DFT results

O₃ adsorbate on a hydroxylated monoclinic ZrO₂(-111) surface with a bridging OH coverage of 4.5 per nm², intact molecule, surface coverage 0.75 nm^-2 | r²SCAN+rVV10 | shortest bond from adsorbate O to surface Zr: 2.43 Å | shortest hydrogen bond (O-H···O, from the surface's H to the acceptor): 2.18 Å | largest change in O-O bond length on adsorption: 0.076 Å